Simulation summary

| Formula | Symmetry | Case | Method | Remark | Result |
|---|---|---|---|---|---|
| WIrRh | P21/m, no. 11 | - | mBEEF | - | average DOS within approximately ±0.2 eV of the Fermi level 0.655 states/eV per atom |
| Co5Te6 | R-3, no. 148 | - | r2SCAN | - | computed E_g 0.00 eV |
| TiTa2Nb3C3 | R3, no. 146 | N(i)^0 center, 36-atom simulation cell, with respect to the elemental phases | PET-MAD-S 1.6 (machine-learned potential) | - | defect formation enthalpy ΔH_f -2.56 eV |
| B5P2AsBiSb | P1, no. 1 | - | HSE06 | - | average bond length from Bi to its 4 closest atoms 2.317 Å |
| CdZn3Se2Te2 | Cm, no. 8 | - | PBEsol | - | V/N 26.5 A^3/atom |
| CdIn2O4 | I41/amd, no. 141 | Li(In) center, on 1 of 8 sublattice sites | PBEsol | - | cell spin magnetic moment 2 μ_B; maximum spin magnetic moment on a single atom 0.236 μ_B |
| Ca3MgO4 | P4/mmm | - | LDA | - | computed largest energy gap near the Fermi level 3.617 eV; computed energy gap between occupied and unoccupied states 3.617 eV |
| Ta2NbP3 | R32 | - | r2SCAN+SOC | - | average DOS within approximately ±0.2 eV of the Fermi level 0.145 states/eV per atom |
| Ru6Ge2Si | P-62m, no. 189 | - | optPBE-vdW | - | V/N 14.0 A^3/atom |
| Ti10TaNb | C2/m, no. 12 | - | HSE06 | - | E_f 0.10 eV per atom |
| Pt3B | P2221, no. 17 | - | r2SCAN | - | lattice parameter a 3.829 Å; b 7.265 Å; c-axis length 3.964 Å |
| RuRh3Al4 | Pmmm, no. 47 | Vac(Rh)^0 center (site 2 of 2), 32-atom simulation cell, with respect to the elemental phases | r2SCAN+D3(BJ) | - | defect formation enthalpy ΔH_f 2.88 eV |
| Pd4Zn2GaSn | P4/mmm, no. 123 | - | r2SCAN | - | average DOS within approximately ±0.4 eV of the Fermi level 0.358 states/eV per atom |
| Sr5Pd2In | Fmmm | - | r2SCAN | - | average DOS within approximately ±0.4 eV of the Fermi level 0.505 states/eV per atom |
| Ca2ScMoO6 | C2/m, no. 12 | - | PBEsol | - | E_f -2.91 eV per atom |
| FeZn2 | Cmcm | (001) surface, 6.3 Å film | r2SCAN | - | ⟨d_NN⟩ 2.558 Å; film thickness measured between the outermost atomic centers 4.722 Å; shortest interatomic contact 2.443 Å |
| InN | F-43m | Re substituting for In, 1 in 16 | PBE0 | doubtful | cell spin magnetic moment 0.250 μ_B; maximum spin magnetic moment on a single atom 1.134 μ_B |
| NiAl6 | R-3, no. 148 | (10-11) surface plane, 13.8-Å-thick slab | LDA | - | computed E_g 0.00 eV |
| TaNbW2 | P4mm, no. 99 | - | PBEsol | - | V/N 16.5 A^3/atom |
| Sc6Sn2O | Fm-3m, no. 225 | (111) surface plane, 10.2-Å-thick slab | PBEsol | - | E_vac − E_F 3.85 eV |
| WMoS2Te2 | R3m, no. 160 | - | HSE06 | - | computed largest energy gap near the Fermi level 0.645 eV; computed energy gap between occupied and unoccupied states 0.645 eV |
| TaW2MoGe8 | Pm | neutral Ge vacancy (site 5 of 8), 24-atom cell | AM05 | - | average DOS within approximately ±0.4 eV of the Fermi level 0.364 states/eV per atom |
| TiPt6Sn | P4/mmm | - | TM | - | average DOS within approximately ±0.4 eV of the Fermi level 0.441 states/eV per atom |
| KBC4N4 | I41/a, no. 88 | C(i)^0 center, 40-atom simulation cell | HSE06 | - | computed largest energy gap near the Fermi level 3.559 eV; computed energy gap between occupied and unoccupied states 3.559 eV |
| Cd10SSe5Te4 | P1, no. 1 | Vac(Se)^0 center (site 5 of 5), 40-atom simulation cell, with respect to the elemental phases | r2SCAN | - | defect formation enthalpy ΔH_f 2.81 eV |
| ZrNi2Si2 | I4/mmm, no. 139 | Co(Ni) center, on 1 of 10 sublattice sites | HSE06 | - | average DOS within approximately ±0.4 eV of the Fermi level 0.355 states/eV per atom; spin polarization P close to the Fermi level -8.20 %; cell spin magnetic moment 2.8 μ_B; maximum spin magnetic moment on a single atom 1.576 μ_B |
| beta-Nb2C | P-31m | Na substituting for Nb, 1 in 18 | PBEsol | - | substitutional energy 4.29 eV |
| WSSe | - | Sb(W) center (next to 4 S and 2 Se) in a sheet, 25% Sb doping | vdW-DF-cx | - | E_vac − E_F 5.39 eV |
| titanite-type CaGe2O5 | C2/c, no. 15 | Ta(Ge) center (6-fold site), on 1 of 8 sublattice sites | r2SCAN | - | lattice parameter a 6.592 Å; b 8.910 Å; c-axis length 7.037 Å; doped-site bond distance d_avg, averaged over the 6 nearest neighbours 1.994 Å; change in cell volume per atom 3.931 % |
| Ba2GaSe | Cmcm, no. 63 | (100) surface plane, 9.4-Å-thick slab | r2SCAN | - | ⟨d_NN⟩ 3.054 Å; film thickness measured between the outermost atomic centers 7.818 Å; shortest interatomic contact 2.524 Å |
| BeHgS2 | Pmn21, no. 31 | - | vdW-DF3-opt1 | doubtful: it includes the strain energy of another functional's geometry | E_f -0.66 eV per atom |
| NiAs-type PtSn | P63/mmc | Ge substituting for Sn, 25% Ge | optB88-vdW | - | average DOS within approximately ±0.4 eV of the Fermi level 0.395 states/eV per atom |